First-principles data

crystal	symmetry	system	functional	V/N [Å³/atom]
rubidium sodium oxide (RbNaO)	P4/nmm	at 6 GPa	PET-OMat-S (machine-learned potential)	19.1
cobalt nickel silicide (Co₂Ni₃Si₁₀)	I4/mmm	-	PBE	13.0